Calculated properties

r2SCAN meta-GGA gives a neutral Si vacancy (next to 5 Si and 5 Ta) in Ta3Ge2Si4 (C2) (27-site supercell) a DOS near EF (about ±0.4 eV) of 0.292 states/eV per atom.
SCAN gives cubic perovskite CaNiH3 a DOS near EF (about ±0.4 eV) of 0.162 states/eV per atom.
DFT (PBEsol) predicts that alpha-aluminum has a DOS near EF (about ±0.4 eV) of 0.409 states/eV per atom.
PBE+D3(BJ) gives Mo3ReS4Se4 (Pm) a DOS near EF (about ±0.4 eV) of 0.240 states/eV per atom.
r2SCAN meta-GGA predicts that hafnium diboride (P-3m1) has a DOS near EF (about ±0.4 eV) of 0.079 states/eV per atom.
DFT (PBEsol) gives a neutral O vacancy (next to 2 Nb) in barium iron niobate (P4/mmm) (30-site supercell) (remark: not the ground state) a DOS near EF (about ±0.4 eV) of 0.279 states/eV per atom, a DOS spin polarization near EF of -45.47 %, a net spin magnetisation per cell of 11.27 Bohr magnetons and a maximum site-projected spin moment of 3.153 Bohr magnetons.
r2SCAN meta-GGA predicts that MgNi2P (Pnma) has a DOS near EF (about ±0.4 eV) of 0.363 states/eV per atom.
r2SCAN meta-GGA predicts that Si-site In (site 5 of 5) in W3GeSi5 (Cm) (substitution level 1/15) has a DOS near EF (about ±0.4 eV) of 0.168 states/eV per atom.